Crystal; Case; experimental value; Functional; Theoretical bandgap [eV]
dhcp Al; 3 GPa; Al (phase not stated) at ambient pressure: band gap = 0 eV (a metal, no gap); LDA; 0.00